Computed values

BiSb3Se2Te3S, sheet | PW91 (remark: doubtful: it includes the strain energy of another functional's geometry) | mixing enthalpy ΔH_mix with respect to BiSb3Se2Te4 and BiSb3Se2S4 in the same 2D structure: 8.464 meV atom⁻¹